Calculated properties

(100) orthorhombic Si5C surface in #44, d_slab = 3.5 Å by DFT (PBEsol) -> surface energy γ 1.1 J/m^2
antifluorite Li2S in #225 by DFT (r2SCAN) -> formation energy from the elements -1.5 eV atom⁻¹; vs lab value: formation enthalpy = -446.6 kJ/mol (298 K)
(10-10) trigonal Pt2CuAl6 surface in #164, d_slab = 3.6 Å by PET-MAD-S 1.6 (machine-learned potential) -> surface energy γ 1.6 J/m^2
(100) tetragonal ordered Sn0.6Ge0.4 surface in #127, d_slab = 12.0 Å by DFT (PBEsol) -> average DOS within approximately ±0.2 eV of the Fermi level 0.453 states/eV per atom
(0001) hexagonal La3Y surface in #194, d_slab = 12.0 Å by optB86b-vdW -> computed band gap 0.0 eV; vs lab value: bulk La0.75Y0.25 (alloy, dhcp, P63/mmc): band gap = 0 eV (a metal, no gap)
MoSTe in P-3m1 by hybrid DFT (HSE06) -> computed minimum direct band gap 1.866 eV
KBiS2, (11-20) film, about 10 Å thick by DFT (PBEsol) -> lattice parameter a 7.078 Å, b 7.700 Å, nearest-neighbor distance averaged over all atoms 2.802 Å, thickness between the outermost atoms 8.609 Å
orthorhombic Ca2InN in #63, carbon incorporated on the nitrogen sublattice (C_N), 25% C substitution by DFT (PBE) (remark: doubtful) -> average DOS within approximately ±0.4 eV of the Fermi level 0.515 states/eV per atom